H-passivated Ge(111), reaction SiHCl3(g) + H* → SiHCl2* + HCl(g) (exchange with a surface group; the two bonds swap partners) at a surface Ge atom, cell cross-section 1.25 nm² parallel to the surface
functional: r2SCAN+rVV10
r(Si-Ge), bond formed, in the product geometry: 2.37 angstrom

clean Si(001)-(2×1), reaction SiH2(g) → SiH2* (addition to dangling bonds; the Si atom bridges the two sites) at neighbouring atoms of two dimers in one row (bare Ge and bare Ge), cell cross-section 2.36 nm² parallel to the surface
functional: r2SCAN+rVV10
remark: a state with two lone dangling bonds may have a lower, spin-polarized form
d(Si–Ge) in the product (shorter of the two new bonds): 2.44 angstrom
length of the longer of the two newly formed Si–Ge bonds in the product: 2.45 angstrom

pseudomorphic Si0.75Ge0.25(001)-2×1 on the Si lattice (−1.0% strain), with co-adsorbed H on sites surrounding the reaction site, reaction SiH2Cl2(g) → SiH2Cl* + Cl* (dissociative adsorption; SiH2Cl goes to the Ge atom and Cl to the Si atom) at the two atoms of one dimer (bare Si and bare Ge), cell cross-section 2.36 nm² parallel to the surface
functional: r2SCAN+rVV10
remark: one random arrangement of the alloy
r(Si-Ge), bond formed, in the product geometry: 2.37 angstrom
r(Cl-Si), bond formed, in the product geometry: 2.08 angstrom

clean Ge(001)-(2×1), reaction SiH4(g) → SiH3* + H* (dissociative adsorption; SiH3 goes to the Ge atom and H to the Ga atom) at the two atoms of one dimer (bare Ge and bare Ga), cell cross-section 2.56 nm² parallel to the surface
functional: r2SCAN+rVV10
r(Si-Ge), bond formed, in the product geometry: 2.37 angstrom
r(H-Ga), bond formed, in the product geometry: 1.55 angstrom